NbS2F2 [P-1], neutral V_F defect (site 1 of 2), 30-atom cell by PBEsol0 -> calculated occupied-unoccupied gap 2.203 eV, total magnetic moment per cell 1 Bohr magnetons, largest atomic spin magnetic moment 0.596 Bohr magnetons
Ba2HgSbBi [Cmc21], Se_Sb defect, 1 in 6 by r²SCAN -> calculated occupied-unoccupied gap 0.000 eV
W4STe7 [P3m1], As substituting for Te (site 1 of 7), 1 in 28 by r²SCAN -> calculated occupied-unoccupied gap 0.000 eV
NaAgF4 [I4/mcm], neutral Na_Ag defect, 24-atom cell by r²SCAN (remark: doubtful: the cell, or its vacuum, may be too small for this result) -> calculated occupied-unoccupied gap 0.029 eV
CdSnZn2Te4 [I-4], Sb_Cd defect, 1 in 4 by MS1 -> calculated occupied-unoccupied gap 0.000 eV
brownmillerite-type Sr2In2O5, Hg_In defect (6-fold site), 1 in 8 by HSE06 -> calculated occupied-unoccupied gap 0.972 eV, total magnetic moment per cell 1 Bohr magnetons, largest atomic spin magnetic moment 0.255 Bohr magnetons
ordered InP0.5Sb0.5 [Pm], neutral Sb_i defect, 24-atom cell by WC -> calculated occupied-unoccupied gap 0.000 eV
Cu2CdIn2Se5 [P1], neutral Cd-on-Cu antisite (site 1 of 2), 30-atom cell by PBEsol -> calculated occupied-unoccupied gap 0.000 eV
HfO2 (hafnium dioxide) [P42/nmc], W_Hf defect, 25% W by PBEsol -> calculated occupied-unoccupied gap 0.826 eV
fergusonite yttrium orthoniobate [C2/c], P_O defect (3-fold site), 1 in 16 by r2SCAN+rVV10 -> calculated occupied-unoccupied gap 0.726 eV
α-molybdic oxide [Pnma], Li_Mo defect, 12.5% Li by HSE06 -> calculated occupied-unoccupied gap 1.213 eV, total magnetic moment per cell 1 Bohr magnetons, largest atomic spin magnetic moment 0.711 Bohr magnetons
MoOBr4 [I4], neutral Br_i defect, 30-atom cell by LDA -> calculated occupied-unoccupied gap 0.000 eV
tetragonal thallium monosulfide [I4/mcm], Ge_Tl defect (4-fold site), 1 in 16 by PBEsol -> calculated occupied-unoccupied gap 0.000 eV
ordered HgS0.25Se0.75 [Pmm2], neutral Se_S defect, 32-atom cell by HSE06 -> calculated occupied-unoccupied gap 0.043 eV
AsP3 [R3], neutral P_i defect, 36-atom cell by PBEsol -> calculated occupied-unoccupied gap 0.000 eV
Fr4IrO4 [C2/m], neutral O vacancy, 36-atom cell by HISS (remark: not the ground state) -> calculated occupied-unoccupied gap 1.611 eV, total magnetic moment per cell 10 Bohr magnetons, largest atomic spin magnetic moment 1.509 Bohr magnetons